Q: What does DFT-r2SCAN give for the neutral Li interstitial in monoclinic AlGa5As5Sb (space group #8) (calculated in a cell of 36 atoms)?
A: The maximum host-atom displacement is 0.093 Å.

Q: What does DFT-PBEsol give for the (101) surface of Ti3Ru2Cu (space group P4/mmm) (8.7 Å film)?
A: The calculated energy band gap is 0.00 eV.

Q: What does DFT-PBEsol give for Zn incorporated on the Ga sublattice in tetragonal GaNa3I4 (space group #139) (site fraction 1/4)?
A: The calculated widest band gap in the vicinity of the Fermi level is 0.646 eV and the calculated ε(lowest unoccupied) − ε(highest occupied) is 0.000 eV.

Task: estimate the PET-OMAD-S (machine-learned potential) result for rhombohedral GaTi2C (space group #160).
Answer: formation energy per atom -0.81 eV/atom

Q: What does DFT-PBEsol give for Pb2Zr3O8 (space group C2/m)?
A: The hole effective mass (harmonic mean over directions) is 0.784 m0, the G_Hill is 36.26 GPa, the Young's modulus E in the Hill approximation is 95.22 GPa, the highest zone-center phonon frequency of the computed cell is 623.9 1/cm, the isotropic Poisson ratio (VRH) is 0.313 and the longitudinal acoustic velocity (polycrystalline average) is 4.468 km/s.

Task: estimate the DFT-PBEsol result for a (001)-oriented film of AgPt5Mg6 (~14 Å thick ({101} of the parent tetragonal lattice), outermost Mg replaced by Zn).
Answer: electronic density of states near the Fermi level (within about 0.2 eV) 0.288 states/eV per atom

Q: What does DFT-PBEsol give for the (1 1 0) facet of tetragonal GaZnMg4 (space group #123) (thickness t = 4.6 Å)?
A: The electron work function is 3.61 eV.

Q: What does DFT-HSE06 give for As substituting for Ge (site 3 of 10) in Sn2Ge5 (space group Cm) (1 in 30) (remark: doubtful)?
A: The substitution energy E_sub is 0.20 eV.

Q: What does DFT-HSE06 give for orthorhombic ZnBeS2 (space group #33)?
A: The calculated widest band gap in the vicinity of the Fermi level is 4.652 eV and the calculated ε(lowest unoccupied) − ε(highest occupied) is 4.652 eV.

Q: What does HISS give for monoclinic Ni5Pt6Mn (space group #10)?
A: The calculated energy band gap is 0.00 eV.

Q: What does DFT-r2SCAN give for Ir substituting for Cd in wurtzite CdTe (space group P63mc) (1 in 18)?
A: The total spin magnetic moment of the cell is 3 Bohr magnetons and the maximum spin magnetic moment on a single atom is 1.507 Bohr magnetons.

Task: estimate the MVS result for the (1 0 1) facet of tetragonal ZnAu2Mg3 (space group #123) (thickness t = 9.4 Å).
Answer: electron work function 3.81 eV